Cd5S2SeTe2(11-20) surface in R3m, No. 160, 4.3 Å film by GGA-PBEsol => ⟨d_NN⟩ 2.566 Å, geometric slab thickness excluding atomic radii 3.136 Å, closest atom–atom distance 2.446 Å
FeCoNi in I4mm, (100) surface, 6.1 Å film by GGA-PBEsol => ⟨d_NN⟩ 2.372 Å, geometric slab thickness excluding atomic radii 4.752 Å, closest atom–atom distance 2.321 Å
GaScMgO4(11-20) surface in R3m, No. 160, 8.2 Å film by GGA-PBEsol => ⟨d_NN⟩ 1.933 Å, geometric slab thickness excluding atomic radii 6.932 Å, closest atom–atom distance 1.830 Å
Janus PtSSe, 2D sheet, 4 layers by PBE+D3(BJ) => ⟨d_NN⟩ 2.449 Å, vertical height h between the lowest and highest atoms 16.84 Å, average interlayer spacing 4.771 Å